Computed values

DD-r2SCANH gives B3N2P [I-4m2, no. 119] (+0.75% isotropic strain within the (110) plane) a computed minimum vertical band gap of 2.791 eV.
HSE06 hybrid DFT predicts that KIn2 [Imma, no. 74] (remark: without LO-TO splitting) has a highest Γ-point phonon frequency of 128 cm^-1.
MACE-MPA-0+D3(BJ) (machine-learned potential) gives ordered In0.5Ga2.5BSb4 [R3m, no. 160] (ε = -3% along [11-20], all other strain components zero) (remark: without LO-TO splitting) a highest Γ-point phonon frequency of 492 cm^-1.
PET-OMat-S (machine-learned potential) predicts that HfTi2NbN4 [Pmm2, no. 25] (remark: without LO-TO splitting) has a highest Γ-point phonon frequency of 704 cm^-1.